First-principles data

amorphous GaZnO_x (Ga/Zn = 1/2), O atom (bonded to 1 Ga and 2 Zn; to 1 Ga and 3 Zn without the defect; 2.89 Å from the defect) at an O vacancy holding one H (charge +1; as H on metal; the missing O was bonded to 3 Ga; nearest metals Ga at 1.8 Å, Ga at 1.9 Å, Ga at 2.5 Å, Zn at 3.4 Å and Zn at 3.6 Å) by HSE06 on r2SCAN geometries (remark: such values missed their lab check; a learned potential made the glass; includes a lasting rearrangement of the glass) → quadrupole coupling C_Q of ¹⁷O 5.97 MHz
amorphous InZnO_x (In/Zn = 5/1), O atom (bonded to 4 In at 2.15 to 2.26 Å), defect-free, quenched sample 6 by r2SCAN with semicore states (remark: such values missed their lab check; a learned potential made the glass) → quadrupole coupling C_Q of ¹⁷O 2.35 MHz
amorphous InGaO_x (In/Ga = 1/2), O atom (bonded to 1 In and 3 Ga; 3.11 Å from the defect) at an O vacancy holding two H (charge +2; as one H on metal and a hydroxyl; the missing O was bonded to 3 Ga; nearest metals Ga at 1.8 Å, Ga at 2.3 Å, Ga at 2.7 Å, Ga at 3.0 Å and Ga at 3.0 Å) by LAK on r2SCAN geometries (remark: such values missed their lab check; a learned potential made the glass; the sign means little, as η is near 1) → quadrupole coupling C_Q of ¹⁷O -3.03 MHz
amorphous Ga2O3, O atom (bonded to 3 Ga; 2.85 Å from the defect) at interstitial H (charge -1; as a hydroxyl; nearest metals Ga at 2.4 Å, Ga at 2.6 Å, Ga at 2.8 Å, Ga at 2.8 Å and Ga at 2.9 Å) by LAK on r2SCAN geometries (remark: such values missed their lab check; a learned potential made the glass; metals trap two of the electrons) → quadrupole coupling C_Q of ¹⁷O 5.25 MHz
amorphous InGaZnO_x (In/Ga/Zn molar ratio 1/2/1), O atom (bonded to 1 In, 2 Ga and 1 Zn; 3.46 Å from the defect) at interstitial H (charge +1; as a hydroxyl; nearest metals In at 2.6 Å, Zn at 2.7 Å, In at 2.8 Å, Zn at 2.9 Å and In at 3.0 Å) by r²SCAN (remark: such values missed their lab check; a learned potential made the glass; the sign means little, as η is near 1) → quadrupole coupling C_Q of ¹⁷O 2.70 MHz, field-gradient asymmetry η 0.95
amorphous In-Ga-Zn oxide (In:Ga:Zn = 1:1:2), O atom (bonded to 2 In and 2 Zn; 2.78 Å from the defect) at an O vacancy holding one H (charge -1; as H on metal; the missing O was bonded to 1 In and 3 Zn; nearest metals Zn at 1.7 Å, In at 1.8 Å, Zn at 2.2 Å, Zn at 2.5 Å and Zn at 3.5 Å) by r²SCAN (remark: such values missed their lab check; a learned potential made the glass; it may ionize in a larger cell; metals trap two of the electrons, and in HSE06 such forms are almost never as stable as charge +1) → quadrupole coupling C_Q of ¹⁷O -2.91 MHz, field-gradient asymmetry η 0.73
In2O3 (amorphous), O atom (bonded to 4 In at 2.12 to 2.17 Å), defect-free, quenched sample 6 by r2SCAN with semicore states (remark: such values missed their lab check; a learned potential made the glass; the sign means little, as η is near 1) → quadrupole coupling C_Q of ¹⁷O -1.72 MHz
amorphous In-Ga-Zn oxide (In:Ga:Zn = 3:1:1), O atom (bonded to 3 In at 2.02 to 2.11 Å), defect-free, quenched sample 7 by r2SCAN with semicore states (remark: such values missed their lab check; a learned potential made the glass) → quadrupole coupling C_Q of ¹⁷O 5.01 MHz
amorphous In-Ga-Zn oxide (In:Ga:Zn = 4:1:1), O atom (bonded to 1 In, 1 Ga and 2 Zn; 3.69 Å from the defect) at interstitial H (charge -1; as H on metal; nearest metals Zn at 1.8 Å, In at 1.8 Å, Zn at 3.2 Å, Ga at 3.4 Å and Ga at 3.7 Å) by r²SCAN (remark: such values missed their lab check; a learned potential made the glass; usually not the lowest form at this charge; includes a lasting rearrangement of the glass; the sign means little, as η is near 1) → quadrupole coupling C_Q of ¹⁷O -2.86 MHz, field-gradient asymmetry η 0.97
amorphous InGaZnO_x (In/Ga/Zn molar ratio 2/1/1), O atom (bonded to 3 In and 1 Ga; 3.01 Å from the defect) at interstitial H (charge +1; as a hydroxyl; nearest metals In at 2.5 Å, In at 2.5 Å, Ga at 2.5 Å, Ga at 2.5 Å and In at 2.9 Å) by LAK on r2SCAN geometries (remark: such values missed their lab check; a learned potential made the glass) → quadrupole coupling C_Q of ¹⁷O -4.30 MHz
amorphous InGaZnO_x (In/Ga/Zn molar ratio 2/1/3), O atom (bonded to 1 Ga and 2 Zn; 3.19 Å from the defect) at an O vacancy (charge 0; the missing O was bonded to 2 In and 2 Zn; nearest metals In at 1.6 Å, Zn at 1.8 Å, In at 2.3 Å, Zn at 2.5 Å and Zn at 3.4 Å) by LAK on r2SCAN geometries (remark: such values missed their lab check; a learned potential made the glass) → quadrupole coupling C_Q of ¹⁷O 5.32 MHz
amorphous In-Zn oxide (In:Zn = 1:5), O atom (bonded to 4 Zn at 1.91 to 2.03 Å), defect-free, quenched sample 6 by LAK on r2SCAN geometries (remark: such values missed their lab check; a learned potential made the glass) → quadrupole coupling C_Q of ¹⁷O 2.08 MHz
amorphous InGaZnO_x (In/Ga/Zn molar ratio 5/1/3), O atom (bonded to 2 In and 1 Zn at 1.92 to 2.10 Å), defect-free, quenched sample 6 by r2SCAN with semicore states (remark: such values missed their lab check; a learned potential made the glass) → quadrupole coupling C_Q of ¹⁷O 3.95 MHz
amorphous GaZnO_x (Ga/Zn = 1/1), O atom (bonded to 2 Ga and 1 Zn at 1.84 to 1.92 Å), defect-free, quenched sample 8 by LAK on r2SCAN geometries (remark: such values missed their lab check; a learned potential made the glass) → quadrupole coupling C_Q of ¹⁷O 5.30 MHz
low-density amorphous structure of InGaZnO4 at 5.53 grams per cubic centimetre, O atom (neighbours Ga at 1.91 Å (which has 4 O), Zn at 1.98 Å (4 O), Zn at 2.12 Å (4 O), Zn at 2.13 Å (5 O); 2.46 Å from the defect) at an O vacancy (charge +2; the missing O was bonded to 1 In, 1 Ga and 2 Zn; nearest metals Zn at 1.5 Å, Ga at 2.3 Å, In at 2.4 Å, Ga at 3.2 Å and Zn at 3.3 Å) by r²SCAN (remark: such values missed their lab check; a learned potential made the glass) → quadrupole coupling C_Q of ¹⁷O -2.30 MHz, field-gradient asymmetry η 0.48
amorphous InZnO_x (In/Zn = 1/1), O atom (bonded to 3 In and 1 Zn; 2.76 Å from the defect) at an O vacancy (charge +2; the missing O was bonded to 2 In and 2 Zn; nearest metals In at 2.4 Å, In at 2.7 Å, Zn at 2.7 Å, Zn at 2.7 Å and Zn at 2.7 Å) by r²SCAN (remark: such values missed their lab check; a learned potential made the glass) → quadrupole coupling C_Q of ¹⁷O -3.73 MHz, field-gradient asymmetry η 0.53